Compound  Space group  Method  Remark  Result
ScNiRuZn  Pmmm  r²SCAN  -  small-sphere absorption in water over the 400–700 nm range 14 μm²/μm³; small-sphere absorption in water over the 700–1350 nm range 4.5 μm²/μm³
monoclinic BaLuAgTeS2  P21/m, #11  r2SCAN+rVV10  -  avg. Bader charge (Ag) 0.07 e; avg. Bader charge (Ba) 1.45 e; avg. Bader charge (Lu) 1.95 e; avg. Bader charge (Te) -0.80 e; avg. Bader charge (S) -1.34 e
orthorhombic cesium strontium neptunium oxide (CsSr2NpO5)  Immm, #71  r²SCAN  -  effective electron mass in the c direction 17 mₑ; me* along b 44 mₑ
Ni2Au  Fd-3m  r²SCAN  -  n(Ni 3d) per atom summed over filled states 8.9; occupied Ni 3d band centre relative to EF -1.71 eV; n(Au 5d) per atom summed over filled states 9.7; occupied Au 5d band centre relative to EF -4.73 eV
hexagonal strontium palladium silver phosphide (Sr2PdAgP2)  P-6m2, #187  r²SCAN  -  reflectance at a wavelength of 450 nm 38 %; reflectance at a wavelength of 550 nm 31 %; reflectance at a wavelength of 633 nm 25 %; reflectance at a wavelength of 650 nm 24 %
orthorhombic C5H7Cl2N5  Pnma, #62  r2SCAN+rVV10  -  hole eff. mass (b direction) 0.81 mₑ; effective mass of holes in the c direction 7.6 mₑ; hole effective mass along a 37 mₑ
tetragonal intermetallic Ni9PdPt2  P4/mmm, #123  r²SCAN  -  magnetisation μ0M 0.69 T; spin polarisation at the Fermi level -77 %
triclinic intermetallic Rh2Pd3Pt2  P-1, #2  r²SCAN  -  atomic volume 14.8 Å³ per atom
tetragonal intermetallic Ca5Sn3  I4/mcm, #140  r²SCAN  -  D(EF) 0.74 per eV per atom
monoclinic ScGeTe3  P21/m, #11  r2SCAN+rVV10  metallic, and in good metals electrons carry most of the heat  Pugh's ratio B/G 2.93; speed of sound (longitudinal) 2.81 km/s; transverse speed of sound 1.36 km/s; mean sound speed 1.53 km/s; Debye temp. 147 K; minimal lattice thermal conductivity (k_min) 0.32 W/(m K)
Cs2CuPdCl6  I4/mmm  r2SCAN+rVV10  -  nearest-neighbour Cu–Cl distance 2.26 Å; nearest-neighbour Pd–Cl distance 2.39 Å; nearest-neighbour Cs–Cl distance 3.51 Å
cubic intermetallic MnPt6Cu  Fm-3m, #225  r²SCAN  -  n(Mn 3d) per atom summed over filled states 5.5; occupied Mn 3d band centre relative to EF -3.03 eV; n(Pt 5d) per atom summed over filled states 9.0; occupied Pt 5d band centre relative to EF -3.48 eV; n(Cu 3d) per atom summed over filled states 9.7; occupied Cu 3d band centre relative to EF -2.22 eV
PtAl3  P21/m  r²SCAN  -  CIE L* 81; a* 2; b* coordinate in CIELAB colour space -1; C* (CIELAB color) 2
trigonal intermetallic LaScCu2Ga2  P-3m1, #164  r²SCAN  -  intraband plasma frequency 3.65 eV; rms band velocity at the Fermi level 4.72 ×10⁵ m/s; figure of merit ρ0λ 18.5 ×10⁻¹⁶ Ω m²; minimum plasma energy ħω_p 3.28 eV; largest principal plasma frequency 3.82 eV; ρ0λ along the best axis 17.9 ×10⁻¹⁶ Ω m²
monoclinic Ba6As2I3Cl  C2/m, #12  r2SCAN+rVV10  -  computed SOC-corrected band gap 0.00 eV
tetragonal lanthanum arsenide (La2As)  I4/mmm, #139  r2SCAN+rVV10  metallic, and in good metals electrons carry most of the heat  Pugh's ratio B/G 1.61; speed of sound (longitudinal) 4.09 km/s; transverse speed of sound 2.38 km/s; mean sound speed 2.64 km/s; Debye temp. 257 K; minimal lattice thermal conductivity (k_min) 0.53 W/(m K)